DFT results

With DFT-r2SCAN, we obtain for indium gallium nitride (InGa2N3) in C222, #21 (remark: without LO-TO splitting) a highest zone-center phonon of 665 cm⁻¹.